Simulation summary

crystal	space group	method	aggregate shear-wave velocity VS [km/s]	Debye temperature derived from elastic moduli [K]
TiHf6Zr2	Amm2	PET-OMAD-S (machine-learned potential)	1.941	234.1